transition-state theory on optB88-vdW//r²SCAN+rVV10 run on bare Cu(111), reaction C3H7O* + H2O → iPrOH + OH* at a full inhibitor layer of isopropanol (bound by iPrOH → C3H7O* + ½ H2; 3.4 per nm²), 1.48 nm² cell, gas at 10 Pa (remark: r2SCAN+rVV10 missed its lab check on layers' densities and losses) finished: log10 of net reaction events per site per second at 150 °C, disregarding competing reactions = -0.4, log10 of net reaction events per site per second at 250 °C, disregarding competing reactions = 0.9, log10 of net reaction events per site per second at 350 °C, disregarding competing reactions = 1.7, log10 of net reaction events per site per second at 450 °C, disregarding competing reactions = 2.3